r2SCAN+rVV10 predicts that monoclinic (P21/c) HfO2 with Mg on 3.12% of the cation sites and compensating vacancies on 1.56% of the O sites (clamped to the polar phase's (001) plane at +1% biaxial strain, in its own lowest orientation, one quasi-random Hf31MgO63 cell) (remark: not checked against measurements) has a one third of the trace of the static dielectric tensor at fixed strain of 17.6, a clamped out-of-plane static dielectric constant with the long axis normal to the film and the 2-fold axis in-plane of 14.8, a ⟨ε_∞⟩ of 4.53, a smallest eigenvalue of the static ε_r tensor at zero strain change of 14.5, an intermediate principal static dielectric constant at constant strain of 19.0 and a highest principal static relative permittivity at constant strain of 19.2.

r2SCAN+rVV10 gives P42/nmc-phase HfO2 with 6.25% Y and 6.25% Sc cation substitution, compensated by vacancies on 3.12% of the O sites (cell and ions relaxed to zero stress, single Hf28Y2Sc2O62 SQS cell) (remark: this method missed its lab check; the tetragonal cell is distorted, and is tetragonal only on average) a one third of the trace of the static dielectric tensor at fixed strain of 25.9, a smallest eigenvalue of the static ε_r tensor at zero strain change of 21.7, an intermediate principal static dielectric constant at constant strain of 26.9 and a highest principal static relative permittivity at constant strain of 29.0.

r2SCAN+rVV10 gives monoclinic (P21/c) Hf0.5Zr0.5O2 with Se on 3.12% of the anion sites (cell and ions relaxed to zero stress, single Hf16Zr16O62Se2 SQS cell) a one third of the trace of the static dielectric tensor at fixed strain of 20.2, a smallest eigenvalue of the static ε_r tensor at zero strain change of 16.4, an intermediate principal static dielectric constant at constant strain of 21.4 and a highest principal static relative permittivity at constant strain of 22.7.

r2SCAN+rVV10 with PBEsol's Born charges and ε∞ gives (N, F) co-doped anatase TiO2 (1 N_O + 1 F_O in 16 f.u.) (lowest arrangement found, stress-free, space group Pmm2, the ideal anatase cell's axes a ≤ b, single domain at 0 K and fixed strain) (remark: this method missed its lab check) an average static dielectric constant of 46.3, a static relative permittivity along the a axis of 54.4, a static dielectric constant along b of 57.6 and a c-axis static dielectric constant of 27.1.

DFT-PBEsol gives P42/nmc-phase HfO2 with 12.5% V cation substitution compensated by vacancies on 3.12% of the cation sites (cell and ions relaxed to zero stress, single Hf27V4O64 SQS cell) (remark: the same calculation in r2SCAN+rVV10 missed its lab check; the tetragonal cell is distorted, and is tetragonal only on average) a one third of the trace of the static dielectric tensor at fixed strain of 30.0, a smallest eigenvalue of the static ε_r tensor at zero strain change of 21.2, an intermediate principal static dielectric constant at constant strain of 30.4 and a highest principal static relative permittivity at constant strain of 38.5.

r2SCAN+rVV10 predicts that t-phase ZrO2 (P42/nmc) with 6.25 cation % Al filled layer by layer into adjacent cation planes stacked along [010] of the polar phase and compensating vacancies at 1.56% of the O positions (fully relaxed Zr30Al2O63 supercell) (remark: this method missed its lab check) has a one third of the trace of the static dielectric tensor at fixed strain of 34.4, a smallest eigenvalue of the static ε_r tensor at zero strain change of 24.8, an intermediate principal static dielectric constant at constant strain of 37.8 and a highest principal static relative permittivity at constant strain of 40.5.

DFT (LDA) predicts that ZrO2:Ga (6.25 cat%) in the monoclinic P21/c phase with compensating V_O on 1.56% of sites (in-plane lattice fixed to the polar phase's (001) plane at +3% biaxial strain, most stable orientation of this phase, one Zr30Ga2O63 special quasirandom structure) (remark: not checked against measurements) has a one third of the trace of the static dielectric tensor at fixed strain of 19.5, a clamped static ε_⊥ with the long axis and the twofold axis in-plane of 21.4, a ⟨ε_∞⟩ of 5.20, a smallest eigenvalue of the static ε_r tensor at zero strain change of 16.8, an intermediate principal static dielectric constant at constant strain of 20.2 and a highest principal static relative permittivity at constant strain of 21.6.

DFT (r2SCAN) predicts that P42/nmc-phase HfO2 with 12.5% Al and 6.25% Si cation substitution, compensated by vacancies on 3.12% of the O sites (cell and ions relaxed to zero stress, single Hf26Al4Si2O62 SQS cell) (remark: the same calculation in r2SCAN+rVV10 missed its lab check; the tetragonal cell is distorted, and is tetragonal only on average) has a one third of the trace of the static dielectric tensor at fixed strain of 25.8, a smallest eigenvalue of the static ε_r tensor at zero strain change of 17.9, an intermediate principal static dielectric constant at constant strain of 24.9 and a highest principal static relative permittivity at constant strain of 34.4.